First-principles data

Task: estimate the DFT (PBEsol) result for the (11-20) surface of nickeline (NiAs) [P63/mmc] (5.5 Å film) (remark: doubtful: it includes the strain energy of another functional's geometry).
Answer: surface energy σ 1.24 J/m2